First-principles data

* monoclinic Sc5CO5 (No. 12): r2SCAN atomic volume 11.9 Å3/atom
* orthorhombic SiGe (No. 69): PBEsol atomic volume 22.5 Å3/atom
* SrPt2GaGe (P4/nmm): PBEsol atomic volume 19.3 Å3/atom
* hexagonal NbPdSi (No. 189): PET-OMat-S (machine-learned potential) atomic volume 15.4 Å3/atom
* La2Au3AgAl4 (P-4m2): r2SCAN atomic volume 20.9 Å3/atom
* tetragonal lithium aluminum selenide (LiAlSe2) (No. 115): PBEsol atomic volume 22.6 Å3/atom
* Hf5MoCu2 (Fmmm): MACE-MPA-0 (machine-learned potential) (remark: doubtful: it relaxed to a cell whose proportions differ from the given one's by over 8%) atomic volume 18.7 Å3/atom
* monoclinic Na4Lu4Se5S3 (No. 8): r2SCAN atomic volume 23.5 Å3/atom
* orthorhombic KLiBr2 (No. 63): PBEsol atomic volume 28.8 Å3/atom
* tetragonal ErRu2Sn (No. 139): HSE06 atomic volume 17.3 Å3/atom
* orthorhombic HfTi2Sb (No. 63): PBEsol atomic volume 19.0 Å3/atom
* tetragonal AuAg8 (No. 139): PET-OMat-S (machine-learned potential) atomic volume 17.9 Å3/atom
* monoclinic BaCoTe2O8 (No. 12): r2SCAN atomic volume 16.2 Å3/atom
* rhombohedral CoCu6 (No. 166): r2SCAN atomic volume 11.4 Å3/atom
* LaPdGa2Si (Imm2): PBEsol atomic volume 18.5 Å3/atom
* orthorhombic Rb2MgZnAu2Te4 (No. 21): r2SCAN atomic volume 34.0 Å3/atom
* trigonal Ta2W (No. 164): EAM (force field) atomic volume 17.2 Å3/atom
* orthorhombic Ag2Rh2Pt5 (No. 44): PBEsol atomic volume 15.0 Å3/atom
* orthorhombic SrAu2SnS4 (No. 23): PBEsol atomic volume 24.5 Å3/atom
* orthorhombic WRuCoSi3 (No. 25): PBEsol atomic volume 14.5 Å3/atom
* GdZn2Al2 (Fmmm): MACE-MPA-0 (machine-learned potential) atomic volume 18.9 Å3/atom
* orthorhombic Ba2HgP2 (No. 36): PBEsol atomic volume 29.3 Å3/atom
* tetragonal YTi2Rh2 (No. 139): PBEsol atomic volume 18.5 Å3/atom
* CaNiAgGe (P4/nmm): PET-OMat-S (machine-learned potential) atomic volume 20.1 Å3/atom